Computed values

HSE06-D3(BJ)//r²SCAN+rVV10 predicts that the reaction O-[C3H9Si]* + Mo(NtBu)2(NMe2)2 → O-Mo(NtBu)2(NMe2)* + [C3H9Si]NMe2 (Mo(NtBu)2(NMe2)2 = bis(tert-butylimido)bis(dimethylamido)molybdenum) at a full inhibitor layer of (dimethylamino)trimethylsilane (bound by SiMe3(NMe2) + H* → SiC3H9* + C2H7N; 2.8 per nm²), less one molecule per cell, on amorphous SiO2 surface with an OH density of 4.1 nm⁻² (slab cell with a surface area of 1.45 nm²) (remark: not checked against measurements; an unconfirmed saddle; one patch of a glass that a learned potential made; the slab has a lower form) has a transition-state energy (relative to the separated reactants) of 1.48 eV and an activation barrier (from the adsorbed state) of 2.32 eV.